{"formula": "monoclinic Sr2Ni3O8", "sg": "C2/m", "xc": "r²SCAN+rVV10", "mass density [g/cm3]": 5.15, "decomposition energy ΔE_d (compound minus competing phases) [meV/atom]": 85, "energy of cohesion [eV per atom]": 4.87}
{"formula": "monoclinic MnICl", "sg": "C2/m", "xc": "r²SCAN+U", "mass density [g/cm3]": 3.98, "decomposition energy ΔE_d (compound minus competing phases) [meV/atom]": 12}